First-principles data

crystal  theory  result
trigonal BaMg2As2(10-11)/hexagonal molybdenum disulfide (0001) interface  r2SCAN+rVV10 with HSE06 band edges  valence-band edge of BaMg2As2 above that of MoS2 0.91 eV; conduction-band edge of BaMg2As2 above that of MoS2 1.03 eV
X1-La2SiO5(010)/ε-GaSe(0001) interface  r2SCAN+rVV10  work of separation (WoS) 0.33 J/m^2; minimum atom–atom distance between film and substrate 2.82 Å; interface dipole 0.07 eV
Ni(111) on B-ended MgB2(0001) (aluminium diboride structure)  r2SCAN+rVV10  interface distance d_int 1.64 Å
hexagonal hafnium(0001)/α-Al4SiC4(10-10) interface  r2SCAN+rVV10  minimum atom–atom distance between film and substrate 2.15 Å; interface dipole 0.72 eV